Computed values

SiF3N(CH3)2 adsorbed on Si-terminated TaSi2(10-12) by RPBE//rev-vdW-DF2 (remark: the same calculation in rev-vdW-DF2 missed its lab check) → adsorption energy E_ads (negative = bound) 0.30 eV, formation energy relative to CH₄(g), NH₃(g), SiH₄(g), HF(g) and H₂(g) -1.34 eV
PhSH adsorbed on Ru(0001), with a full layer of H in fcc hollows, non-dissociative adsorption, θ = 0.99 nm⁻² by rev-vdW-DF2 (remark: not checked against measurements) → adsorption energy (negative if bound) -0.65 eV
O₃ on θ-TaN(0001) with a full NH layer in place of the next N layer, non-dissociative adsorption, θ = 1.12 nm⁻² by rev-vdW-DF2 (remark: not checked against measurements; an idealized termination; at best metastable, as a reacted form is lower in r2SCAN+rVV10) → adsorption energy (negative if bound) -1.30 eV
Ti(NMe2)4 adsorbed on bare Co(0001), non-dissociative adsorption, θ = 0.68 nm⁻² by r²SCAN+rVV10 (remark: this method missed its lab check) → adsorption energy (negative if bound) -2.46 eV
AlMe2(OiPr) adsorbed on Ir(111), with a quarter layer of O in fcc hollows (2×2), non-dissociative adsorption, θ = 0.98 nm⁻² by rev-vdW-DF2 (remark: not checked against measurements; counts from the monomer, though the vapour can be largely dimers; at best metastable, as a reacted form is lower in r2SCAN+rVV10) → adsorption energy (negative if bound) -2.03 eV
CH₂CNH adsorbed on Ni-terminated δ-Ni₂Si(100) (axes b < a < c) by r²SCAN+rVV10//rev-vdW-DF2 (remark: the same calculation in rev-vdW-DF2 missed its lab check) → adsorption energy E_ads (negative = bound) -2.29 eV, energy of formation from CH₄(g), NH₃(g) and H₂(g) 2.48 eV
CH₄ on a suspended single layer of MoS₂, non-dissociative adsorption, θ = 0.72 nm⁻² by HSE06-D3//r²SCAN+rVV10 (remark: not checked against measurements) → adsorption energy (negative if bound) -0.17 eV
ZnEt2 adsorbed on bare RuAl(110), non-dissociative adsorption, θ = 1.00 nm⁻² by vdW-DF2 (remark: the same calculation in r2SCAN+rVV10 missed its lab check; at best metastable, as a reacted form is lower in r2SCAN+rVV10) → adsorption energy (negative if bound) -0.69 eV
Ta(NtBu)(NEt2)3 adsorbed on fluorinated monoclinic ZrO2(-111), with 18.0 F per nm², non-dissociative adsorption, θ = 0.56 nm⁻² by rev-vdW-DF2//r²SCAN+rVV10 (remark: not checked against measurements; the surface is metastable, as it has a lower form; a bond of the surface opens) → adsorption energy (negative if bound) -1.49 eV
GeCl₄ on a Si(100)-(2×1) slab whose dimer atoms each carry one H, non-dissociative adsorption, θ = 0.85 nm⁻² by rev-vdW-DF2//r²SCAN+rVV10 (remark: not checked against measurements; at best metastable, as a reacted form is lower in r2SCAN+rVV10) → adsorption energy (negative if bound) -0.32 eV
bis(bis(trimethylsilyl)amido)germanium adsorbed on α-cristobalite SiO2(101) with 4.9 single silanols per nm², coverage 0.61 per nm², intact by rev-vdW-DF2//r²SCAN+rVV10 (remark: the same calculation in r2SCAN+rVV10 missed its lab check) → adsorption energy (negative if bound) -0.77 eV
Hf(NEt2)4 adsorbed on hydroxylated monoclinic HfO2(-111), with 2.3 terminal OH and 2.3 bridging OH per nm², non-dissociative adsorption, θ = 0.57 nm⁻² by HSE06-D3//r²SCAN+rVV10 (remark: not checked against measurements; at best metastable, as a reacted form is lower in r2SCAN+rVV10) → adsorption energy (negative if bound) -1.92 eV
cyclo[CH(SiCl3)CHCHCHCH] adsorbed on Si-terminated Mo3Si(110) by optB88-vdW//rev-vdW-DF2 (remark: the same calculation in rev-vdW-DF2 missed its lab check) → adsorption energy E_ads (negative = bound) -0.89 eV, formation energy relative to HCl(g), SiH₄(g), CH₄(g) and H₂(g) 2.43 eV
C2H4 adsorbed on AlN(0001), with NH2 on three in four of the top Al atoms and NH3 on the rest, coverage 1.00 per nm², intact by rev-vdW-DF2//r²SCAN+rVV10 (remark: not checked against measurements; the slab has an unscreened polarization field) → adsorption energy (negative if bound) -0.20 eV
MgCp2 adsorbed on bare α-Al2O3(0001), non-dissociative adsorption, θ = 0.73 nm⁻² by HSE06-D3//r²SCAN+rVV10 (remark: not checked against measurements; partly dissociated, with a bond stretched by over 18%) → adsorption energy (negative if bound) -3.95 eV
BuSH adsorbed on TiN(111), with a full layer of O in the places of the next N, non-dissociative adsorption, θ = 1.08 nm⁻² by vdW-DF2 (remark: not checked against measurements; the slab relaxes otherwise than in r2SCAN+rVV10; an idealized termination) → adsorption energy (negative if bound) -1.12 eV
Mo(C₆H₆)₂ on H-precovered Mo(110) (4.6 H/nm²), 1.75 nm² of surface per periodic cell by r²SCAN+rVV10//rev-vdW-DF2 (remark: the same calculation in rev-vdW-DF2 missed its lab check on clean surfaces) → adsorption energy E_ads (negative = bound) -2.22 eV, ΔE_ads relative to the clean surface (positive = weaker adsorption) 0.06 eV
TaCl5 adsorbed on amorphous InGaZnO4 with 6.9 OH per nm², coverage 0.86 per nm², intact by rev-vdW-DF2//r²SCAN+rVV10 (remark: not checked against measurements; one small patch, and a learned potential made the glass; the surface is metastable, as it has a lower form; at best metastable, as a reacted form is lower in r2SCAN+rVV10; a bond of the surface opens) → adsorption energy (negative if bound) -2.36 eV
HF on am-Ta₂O₅ with a surface OH concentration of 4.7×10¹⁴ cm⁻², non-dissociative adsorption, θ = 0.79 nm⁻² by ωB97M-V//r²SCAN+rVV10 (remark: not checked against measurements; one small patch, and a learned potential made the glass; the surface is metastable, as it has a lower form) → adsorption energy (negative if bound) -0.81 eV
H₂O on the Si-terminated (111) surface of CoSi₂ precovered with 10.8 O/nm², 1.12 nm² of surface per periodic cell by optB88-vdW//rev-vdW-DF2 (remark: the same calculation in rev-vdW-DF2 missed its lab check on clean surfaces; the surface itself rearranges; the layer rearranges into a lower form than its reference; the layer has a lower arrangement that the search missed; may include a further rebuilding of the surface) → adsorption energy E_ads (negative = bound) -0.87 eV, ΔE_ads relative to the clean surface (positive = weaker adsorption) -0.55 eV
EtOH adsorbed on bare bixbyite In2O3(111), non-dissociative adsorption, θ = 0.56 nm⁻² by HSE06-D3//r²SCAN+rVV10 → adsorption energy (negative if bound) -1.17 eV
adsorbed SiH₄ on a bare β-Ga₂O₃ (010) surface, non-dissociative adsorption, θ = 0.73 nm⁻² by HSE06-D3//r²SCAN+rVV10 (remark: not checked against measurements; partly dissociated, with a bond stretched by over 18%; the surface is metastable, as it has a lower form; at best metastable, as a reacted form is lower in r2SCAN+rVV10) → adsorption energy (negative if bound) -1.60 eV
MeNH2 adsorbed on bare Ge(100), with buckled dimers (p(2×2)), non-dissociative adsorption, θ = 0.78 nm⁻² by RPA+rSE@PBEsol//r²SCAN+rVV10 (remark: this method missed its lab check) → adsorption energy (negative if bound) -1.42 eV
HCl on a fluorinated bixbyite Y₂O₃(111) slab with 9.3 surface F per nm², non-dissociative adsorption, θ = 0.52 nm⁻² by ωB97M-V//r²SCAN+rVV10 (remark: not checked against measurements; one of several forms of this termination; at best metastable, as a reacted form is lower in r2SCAN+rVV10; a bond of the surface opens) → adsorption energy (negative if bound) -0.43 eV
Rh(CH₂CHCH₂)₃ on H-precovered Rh(111) (5.1 H/nm²), 1.57 nm² of surface per periodic cell by RPBE//rev-vdW-DF2 (remark: the same calculation in rev-vdW-DF2 missed its lab check on clean surfaces) → adsorption energy E_ads (negative = bound) 0.22 eV
SiCl4 adsorbed on β-Si3N4(0001) with 6.0 NH2 and 6.0 NH per nm², coverage 0.67 per nm², intact by CCSD(T)-corrected RPA+rSE//r²SCAN+rVV10 (remark: not checked against measurements; the cluster correction is less sure than usual) → adsorption energy (negative if bound) -0.27 eV
adsorbed SiF₃CH₃ on Si-terminated C54-TiSi₂(111) by r²SCAN+rVV10//rev-vdW-DF2 (remark: the same calculation in rev-vdW-DF2 missed its lab check) → adsorption energy E_ads (negative = bound) -0.30 eV, formation energy relative to CH₄(g), SiH₄(g), HF(g) and H₂(g) -4.42 eV
SiMe3(OMe) adsorbed on diamond(100)-(2×1), with one H on each dimer atom, non-dissociative adsorption, θ = 0.99 nm⁻² by ωB97M-V//r²SCAN+rVV10 (remark: not checked against measurements) → adsorption energy (negative if bound) -0.52 eV
aniline adsorbed on Si0.5Ge0.5(100), with OH on each dimer's Si and H on its Ge, on alternate sides of the row, coverage 0.82 per nm², intact by HSE06-D3//r²SCAN+rVV10 (remark: not checked against measurements; one random arrangement of the alloy) → adsorption energy (negative if bound) -0.82 eV
adsorbed CO₂ on Hf/N-terminated HfN(100) by r²SCAN+rVV10//rev-vdW-DF2 (remark: the same calculation in rev-vdW-DF2 missed its lab check; the program warned about an electronic state) → adsorption energy E_ads (negative = bound) -2.14 eV, energy of formation from H₂O(g), CH₄(g) and H₂(g) 0.18 eV
SiBr2 adsorbed on Si-terminated ZrSi2(021) (axes c < a < b) by r²SCAN+rVV10//rev-vdW-DF2 (remark: the same calculation in rev-vdW-DF2 missed its lab check; some starts fell apart, so it may be short-lived) → adsorption energy E_ads (negative = bound) -2.77 eV, energy of formation from HBr(g), SiH₄(g) and H₂(g) -2.71 eV
adsorbed OsO₄ on bare Cu(111), non-dissociative adsorption, θ = 1.14 nm⁻² by r²SCAN+rVV10 (remark: this method missed its lab check) → adsorption energy (negative if bound) -1.51 eV